Simulation summary

V2W intermetallic (No. 164) was studied in DFT-r2SCAN, where its average DOS within approximately ±0.2 eV of the Fermi level equals 1.196 states/eV per atom and its average vF equals 3.374 10⁵ m/s. Within r2SCAN+D4, Bi3Te2Se2(110) (No. 12) (8.3 Å thick) is found to have an electron affinity (EA) of 4.19 eV.